According to DFT (LDA), a film, in (001) orientation, of YS (about 11 Å thick) has a work function of 2.72 eV.

At the SevenNet-l3i5 (machine-learned potential) level, a neutral S vacancy in cubic Na2S (48-atom cell, S-rich) shows a ΔEf of 2.77 eV.